Simulation summary

r2SCAN with HSE06 band edges run on As3 La1 Zn3 (Pnma), As vacancy, 4c position, (x, y, z) = (0.14, 0.25, 0.57), growth chemical potentials minimizing the defect's E_form (remark: further charges may be stable) finished: formation energy at the VBM for charge state +1 = 1.19 eV, formation energy at the VBM for charge state 0 = 1.63 eV